Computed values

SrCaZnSb2(100) slab in #36, SrCaZnSb2-terminated, with SrCaZnSb2 beneath by r²SCAN+rVV10 => calculated surface bandgap Eg 0.40 eV